Q: What does PET-MAD-S 1.6 (machine-learned potential) give for TiZnBr$_6$ (R$\bar{3}$)?
A: The bulk modulus is 28 GPa.

Q: What does DFT (PBEsol) give for Ru$_4$WTi$_5$ (P4/mmm) (on the lattice of V5WRu4)?
A: The bulk modulus is 310 GPa.

Q: What does MACE-MPA-0 (machine-learned potential) give for Pd$_2$EuSi$_2$ (P4/nmm)?
A: The bulk modulus is 99 GPa.

Q: What does DFT (PBEsol) give for Ta$_3$NaCs$_2$O$_9$ (P$\bar{3}$m1)?
A: The bulk modulus is 197 GPa.

Q: What does MACE-MPA-0 (machine-learned potential) give for Sn$_2$GaAlSr$_2$H$_2$ (P3m1)?
A: The bulk modulus is 42 GPa.

Q: What does DFT (PBEsol) give for Sn$_2$Al$_6$Mn (P$\bar{6}$2m)?
A: The bulk modulus is 75 GPa.

Q: What does DFT (r2SCAN) give for Sc2Pt2Al (Immm)?
A: The bulk modulus is 140 GPa.

Task: estimate the DFT (PBEsol) result for Bi$_4$LiSb$_3$O$_{14}$ (C2/c).
Answer: bulk modulus 133 GPa

Task: estimate the DFT (PBEsol) result for HfMnSb$_2$ (P$\bar{3}$m1).
Answer: bulk modulus 74 GPa

Task: estimate the DFT (PBEsol) result for In$_2$Zn$_2$N$_2$SO (Pm).
Answer: bulk modulus 109 GPa

Task: estimate the DFT (PBEsol) result for CoRu$_3$WTi$_3$ (P4mm).
Answer: bulk modulus 234 GPa

Q: What does PET-OMat-S (machine-learned potential) give for Sn$_2$Si$_4$C$_5$Ge (Pmm2)?
A: The bulk modulus is 137 GPa.